crystal & space group & system & functional & remark & result \\
\hline
rock salt tin monoselenide & #225 & - & LDA & doubtful: the k-points may have missed a band edge, or a crossing of bands & calculated gap between filled and empty levels 0.167 eV \\
ordered In0.2Ga0.8N & #44 & Vac(Ga)⁰ defect (site 2 of 2), periodic cell with 30 atoms & HSE06 & - & calculated gap between filled and empty levels 0.884 eV; net spin moment of the cell 3 μB; largest spin moment on one atom 0.689 μB \\